{"compound": "scandium tungsten indium carbide (Sc4W2In3C3)", "space_group": "C2/c, no. 15", "method": "r2SCAN", "electron occupation of the 3d subshell per scandium atom": 1.9, "DOS-weighted average of E − E_F over occupied Sc 3d states [eV]": -2.36, "electron occupation of the 5d subshell per tungsten atom": 4.8, "DOS-weighted average of E − E_F over occupied W 5d states [eV]": -3.10, "electron occupation of the 5s subshell per indium atom": 1.2, "DOS-weighted average of E − E_F over occupied In 5s states [eV]": -5.49}
{"compound": "PrSO5H", "space_group": "P21/c, no. 14", "method": "r2SCAN", "electron DOS mass m_de [m₀]": 2.7, "conduction-band effective DOS at room temperature [cm⁻³]": 1.1e+20, "energy of the next conduction band above the lowest one [eV]": 0.00, "hole effective mass [m₀]": 3.4, "effective hole mass for density of states calculations [m₀]": 6.3, "effective density of states for holes at room temperature [cm⁻³]": 3.9e+20}
{"compound": "intermetallic Sc4Rh5Al", "space_group": "P4/mmm, no. 123", "method": "r2SCAN", "remark": "metallic, and in good metals electrons carry most of the heat", "ratio of bulk to shear moduli (K/G)": 2.28, "longitudinal sound velocity v_L [km s⁻¹]": 5.81, "transverse speed of sound [km s⁻¹]": 3.06, "mean sound velocity v_m [km s⁻¹]": 3.42, "Debye temperature [K]": 405, "minimal lattice thermal conductivity (k_min) [W m⁻¹ K⁻¹]": 1.1}
{"compound": "copper cobalt fluoride (CuCoF4)", "space_group": "Cmmm, no. 65", "method": "r2SCAN+U", "splitting between the top valence band and the next same-spin band [eV]": 1.07, "absolute energy difference between the majority- and minority-spin VBMs [eV]": 0.36}
{"compound": "intermetallic HfZrTa2Sn2", "space_group": "I4mm, no. 107", "method": "r2SCAN", "DOS(E_F) [per eV per atom]": 0.44}
{"compound": "Cu3K2P4O12F4", "space_group": "P21/c, no. 14", "method": "r2SCAN", "magnetisation μ_0M [T]": 0.036}
{"compound": "C7H10Al3FNO12P3", "space_group": "P-1", "method": "r2SCAN+rVV10", "computed VBM–CBM gap [eV]": 3.9}
{"compound": "intermetallic SrCaSn", "space_group": "P4/nmm, no. 129", "method": "r2SCAN", "electron band mass [m₀]": 0.38}
{"compound": "intermetallic InSnBi2", "space_group": "Fm-3m, no. 225", "method": "r2SCAN+rVV10", "electron occupation of the 5s subshell per indium atom": 1.5, "DOS-weighted average of E − E_F over occupied In 5s states [eV]": -4.54, "electron occupation of the 5p subshell per indium atom": 1.6, "electron occupation of the 5s subshell per tin atom": 1.8, "DOS-weighted average of E − E_F over occupied Sn 5s states [eV]": -6.44, "electron occupation of the 5p subshell per tin atom": 2.2}
{"compound": "chromium manganese phosphide (CrMn3P4)", "space_group": "Pm, no. 6", "method": "r2SCAN", "ΔE_f [eV per atom]": -0.5}
{"compound": "SrMgPt2Sn", "space_group": "I-4m2", "method": "r2SCAN", "plasma frequency [eV]": 5.14, "square root of the mean-square Fermi velocity [×10⁵ m/s]": 7.21, "electrical resistivity times electron MFP [×10⁻¹⁶ Ω m²]": 13.8, "minimum plasma frequency [eV]": 4.67, "ω_p,max [eV]": 5.36, "product of bulk resistivity and mean free path (ρ_0λ) along the optimal axis [×10⁻¹⁶ Ω m²]": 12.3}
{"compound": "Dy3AlC", "space_group": "Pm-3m", "method": "r2SCAN", "DOS(E_F) [per eV per atom]": 0.12}